Simulation summary

BaSr2Fe2SnO9 (space group P-3m1)
functional: DFT-LDA
remark: doubtful: it includes the strain energy of another functional's geometry
mixing energy relative to Sr3Fe2SnO9 and Ba3Fe2SnO9 in the P-3m1 structure: 6.676 meV per atom